Simulation summary

When neutral sulfur on the mercury site in hexagonal Cd2HgS3 (cadmium mercury sulfide) in P63mc (36-atom supercell, elemental reference states) is calculated with r2SCAN+D3(BJ), the E_f is 1.99 eV.